Computed values

With N12, we obtain for the (10-10) surface of Sc4Pd2AgIn (R-3m) (6.8 Å film) a near-Fermi-level density of states (DOS, window half-width ≈ 0.2 eV) of 0.822 states/eV per atom.